zinc-blende MgSe in F-43m, no. 216, -1.5% (001) biaxial strain by RS-DDH -> calculated direct band gap 4.197 eV; vs observed: unstrained MgSe (zinc blende, F-43m): band gap 4.05 eV (300 K)
Ga5Al3TeSe7 in P3m1, no. 156, -0.75% (0001) biaxial strain by HSE06+D3(BJ) -> calculated direct band gap 1.510 eV, total energy per atom referenced to zero strain 1.074 meV atom⁻¹, mean in-plane stress (negative in compression) -0.958 GPa
InVO4-V, +0.75% (100) biaxial strain by HSE -> calculated direct band gap 2.987 eV
In2Al3As3P2 in R3m, no. 160 by HSE -> calculated direct band gap 2.178 eV
YLiO2 in P63/mmc, no. 194 by HSE -> calculated direct band gap 4.859 eV
Si2Sb2TeSe5 in P1, no. 1, pressure: 2 GPa by DFT-LDA -> calculated direct band gap 0.310 eV
SnC in P3m1, +2.4% biaxial strain in the (0001) plane, other dimensions held by GGA-PBEsol -> calculated direct band gap 0.535 eV
B3P2N in P3m1 by HISS -> calculated direct band gap 2.622 eV, harmonic mean of the directional hole effective masses 0.374 m₀, shear modulus (VRH average) 166.4 GPa, Hill Young's modulus E_H 397.6 GPa, elastic constant C11 408.3 GPa, elastic constant C12 151.5 GPa